PdNi5 (P2/m), (001) surface, 12.2 Å film by MEAM (force field) => surface energy 1.64 J/m²
Ge2MoSiO6, sheet by PBEsol => net magnetic moment μ 0.20 μB per atom